* HfTa4C5 (C2/m): PET-MAD-S 1.6 (machine-learned potential) (remark: without LO-TO splitting) highest zone-center phonon 631 cm⁻¹
* AlInO3 (Cc): GGA-PBEsol (remark: without LO-TO splitting) highest zone-center phonon 798 cm⁻¹
* MoWGeSi3 (Amm2): SevenNet-l3i5 (machine-learned potential) (remark: without LO-TO splitting) highest zone-center phonon 455 cm⁻¹
* Cu3Ni2 (C2/m): GGA-PBE (remark: without LO-TO splitting) highest zone-center phonon 252 cm⁻¹